Simulation summary

formula & case & theory & remark & result \\
\hline
SiClOCH$_3$* → CH$_3$O* + SiCl* on the Si-terminated ZrSi$_2$(021) surface (c < a < b) & - & r²SCAN+rVV10//rev-vdW-DF2 & not checked against measurements & reaction energy with each species adsorbed separately -0.75 eV \\
the reaction Hf(NH2)F3* → Hf(NH2)F2* + F* on Hf/N-terminated HfN(100) & - & RPBE//rev-vdW-DF2 & this method puts whole depositions too far uphill & reaction energy with each species adsorbed separately 0.16 eV \\
fivefold site on the (100) surface of ScF$_3$ & ligand transfer F* + BCl3 → Cl* + BFCl2, which hands Cl to a top Sc atom (originally bonded to 5 F; already with 1 Cl in place of as many F), A = 1.62 nm² per surface cell & r²SCAN+rVV10 & not checked against measurements; other bonds change too; the product has a lower form & energy of the separated products relative to the separated reactants 0.06 eV; E$_{des}$(product) 0.73 eV \\
the reaction HCOOH* → HCO* + OH* on Mo(110) precovered with 1.8 CH2CHCHCH2 per nm² & 1.12 nm² cell & optB88-vdW//rev-vdW-DF2 & not checked against measurements; the layer has a lower arrangement that the search missed & reaction energy with each species adsorbed separately -1.47 eV \\
amorphous SrTiO3 & reaction Ti-O + HF → Ti-F + H-O of one molecule with one Ti-O bond, mean over 3 typical bonds & rev-vdW-DF2 on r²SCAN+rVV10 geometries & the same calculation in r2SCAN+rVV10 missed its lab check on reaction energies; a learned potential made the glass; the search is unsure in glasses with a metal; many such bonds gave no path; at some sites the attacked bond doesn't fully break & energy change on reaction, starting from the free gas and the gas-free glass (negative when favoured) -0.77 eV \\
a-Si$_3$N$_4$ (4.3 F nm⁻², 4.3 NH nm⁻²) & etch step (*N)2(*NH)SiF + H2O(g) → (*N)2SiF(OH)···*NH2 (H2O adding across the Si-N back bond (to *NH)), reacting Si with initial Si–F 1.59 Å and Si–N 1.69, 1.80 and 1.84 Å, 1.16 nm² supercell & r²SCAN+rVV10 & not checked against measurements; its edge-sharing tetrahedra may be unusually reactive; one patch of a glass that a learned potential made; one site of one small amorphous model; other bonds change too; the surface is metastable, as it has a lower form & product energy relative to the separated reactants -2.57 eV \\
the reaction CH3F* → CH3* + F* on Rh(100) & - & RPBE//rev-vdW-DF2 & not checked against measurements & reaction energy with each species adsorbed separately -0.39 eV \\
GaN(10$\bar{1}$0), clean except for one Si in the nearest like top site not bonded to the site & reaction H* + H* → H2(g) (recombinative desorption) at two bonded surface atoms (Ga-H and N-H), lateral cell area of 1.32 nm² & rev-vdW-DF2//r²SCAN+rVV10 & not checked against measurements & ΔE$_{rxn}$ (separated products) 1.75 eV; ΔE$_{rxn}$ (adsorbed products, before desorption) 1.63 eV; energy required to desorb the gaseous product 0.12 eV \\
clean (110) facet of rutile-structured TiO$_2$ & etch step *OH + *OH → *O + H2O(g) (H2O forming from OH and a neighbouring OH; once the site has reacted with 2 HCl), A = 1.15 nm² per surface cell & HSE06-D3(BJ)//r²SCAN+rVV10 & not checked against measurements; other bonds change too; sensitive to the slab's thickness; the initial surface may have a lower form & energy change of the step to separated products, at the best site found 1.52 eV \\
HCl* dissociation to Cl* and H* on the Al/Ru-terminated RuAl(110) surface & - & r²SCAN+rVV10//rev-vdW-DF2 & not checked against measurements; the slab's lower magnetic state isn't used & reaction energy with each species adsorbed separately -1.85 eV \\
reaction Zr(CH3)Cp2Cl* → ZrCp2Cl* + CH3* on Al-terminated D023-ZrAl3(110) & - & rev-vdW-DF2 & this method puts whole depositions too far uphill & reaction energy with each species adsorbed separately -0.64 eV \\
the reaction CHOH* → HCO* + H* on Si-terminated HfSi(210) (axes b < c < a) & - & optB88-vdW//rev-vdW-DF2 & not checked against measurements & reaction energy with each species adsorbed separately -0.51 eV \\
surface step cod* → cyclo[CCH$_2$CH$_2$CHCHCH$_2$CH$_2$CH]* + H* on Ir(100) & cod: 1,5-cyclooctadiene & r²SCAN+rVV10//rev-vdW-DF2 & not checked against measurements & reaction energy with each species adsorbed separately -0.43 eV \\
(100) HfF$_4$ & ligand transfer F* + SiCl4 → Cl* + SiFCl3, which hands Cl to a top Hf atom (originally bonded to 6 F; already with 2 Cl in place of as many F), A = 1.52 nm² per surface cell & RPBE//r²SCAN+rVV10 & not checked against measurements; other bonds change too & energy of the separated products relative to the separated reactants 0.81 eV; reaction energy from the separated reactants to the adsorbed products, before desorption 1.06 eV; E$_{des}$(product) -0.25 eV \\
bond scission of adsorbed Ni(CH$_2$CHCH$_2$)(CH$_2$CHCH) that gives Ni(CH$_2$CHCH$_2$)* and CH$_2$CHCH* on the Al-terminated (10$\bar{1}$1) surface of Ni$_2$Al$_3$ & - & optB88-vdW//rev-vdW-DF2 & this method puts whole depositions too far uphill & reaction energy with each species adsorbed separately -0.07 eV \\
glassy Si$_4$O$_5$N$_2$ & reaction Si-O + H2 → Si-H + H-O of one molecule with one Si-O bond, at one Si–O–Si bridge of 91° chosen for a low-energy transition state and product, scissile bond 1.65 Å, 2 O and 2 N around the attacked Si, 2 Si around the leaving O & PBE0-D3(BJ) on r²SCAN+rVV10 geometries & the same calculation in r2SCAN+rVV10 missed its lab check on reaction energies; a learned potential made the glass & energy change on reaction, starting from the free gas and the gas-free glass (negative when favoured) -0.34 eV \\
glassy InGaZnO$_4$ & reaction In-O + HF → In-F + H-O of one molecule with one In-O bond, at one 2.1 Å bond picked for a low product, with the attacked In bonded to 5 O, and the leaving O to 2 In and 2 Zn at angles of 101°, 119° and 128° to the bond & r²SCAN on r²SCAN+rVV10 geometries & the same calculation in r2SCAN+rVV10 missed its lab check on reaction energies; a learned potential made the glass; the search is unsure in glasses with a metal; the molecule falls apart with no barrier; the attacked bond doesn't fully break & energy change on reaction, starting from the free gas and the gas-free glass (negative when favoured) -1.11 eV \\
hydrogenated amorphous silicon carbide (SiC:H) with 42% H (modelled as Si40C44H60) & reaction Si-Si + CH3OH → Si-OCH3 + H-Si of one molecule with one Si-Si bond, at one 2.39 Å bond picked for a low transition state, with the attacked Si bonded to 2 C and 2 Si, and the leaving Si to 1 H, 2 C and 1 Si at angles of 98°, 116° and 116° to the bond & rev-vdW-DF2 on r²SCAN+rVV10 geometries & the same calculation in r2SCAN+rVV10 missed its lab check on reaction energies; the glass is a bond-switching model & energy change on reaction, starting from the free gas and the gas-free glass (negative when favoured) -0.21 eV \\
the reaction PtF6* + B* → PtF5* + BF* on Pt(111) & - & r²SCAN+rVV10//rev-vdW-DF2 & this method puts whole depositions too far uphill & reaction energy with each species adsorbed separately -2.97 eV \\
hydrogen-terminated 4H-SiC(000$\bar{1}$) with one C-H bond per top-layer C atom & etch step (*Si)CH3 + *Si-H → *Si-*Si + CH4(g) (CH4 leaving, with a neighbour's H; once the site has reacted with 2 H2), 0.98 nm² slab model & HSE06-D3(BJ)//r²SCAN+rVV10 with a ωB97M-V cluster correction & not checked against measurements; may include the relief of strain in an etched pit; on the hexagonally stacked one of this polytype's two terraces; other bonds change too & ΔE to the adsorbed products, before desorption -0.78 eV \\
bare Si0.5Ge0.5(100), with buckled dimers (p(2×2)) & etch step XeF2(g) → F (on 1 Si) + XeF (on 1 Ge) (XeF2 breaking its Xe-F bond), 1.22 nm² cell & r²SCAN+rVV10 & not checked against measurements; one random arrangement of the alloy & product energy relative to the separated reactants -4.16 eV \\
amorphous H$_{12}$Si$_{108}$ (a-Si:H, 10 at.% H) & reaction Si-Si + HBr → Si-Br + H-Si of one molecule with one Si-Si bond, at one 2.33 Å bond selected for its low-energy transition state, attacked Si coordinated to 4 Si, leaving Si to 4 Si at 89°, 111° and 134° to that bond & r²SCAN on r²SCAN+rVV10 geometries & the same calculation in r2SCAN+rVV10 missed its lab check on reaction energies; a learned potential made the glass; other bonds change too; some cells of the glass have a lower form; the attacked bond doesn't fully break & energy change on reaction, starting from the free gas and the gas-free glass (negative when favoured) -0.05 eV \\
reaction AlH2(hfac)* → AlH(hfac)* + H* on Al/Cu-terminated η2-CuAl(001) (axes b < c < a) & hfac: hexafluoroacetylacetonate & RPBE//rev-vdW-DF2 & this method puts whole depositions too far uphill & reaction energy with each species adsorbed separately 0.07 eV \\
reaction SiH$_2$I$_2$* → SiH$_2$I* + I* on Si-terminated NbSi$_2$(10$\bar{1}$2) precovered with 5.2 I per nm² & lateral cell area: 1.53 nm² & r²SCAN+rVV10//rev-vdW-DF2 & not checked against measurements; the surface itself rearranges; an adsorbed state may be short-lived & reaction energy with each species adsorbed separately -0.81 eV \\